DFT results

the gas-phase addition of NH3 to Ta((CH3)3CN)(N(CH3)2)3 to give Ta((CH3)3CNH)(N(CH3)2)3(NH2) (with NH3 as the second reactant) was studied in ωB97X-D3(BJ), where its Hirshfeld charge on the Ta in the first reactant equals 0.67 e, its H-N distance (reacting bond in the second reactant) equals 1.01 Å and its H-N Mayer bond order (reacting bond in the second reactant) equals 1.00.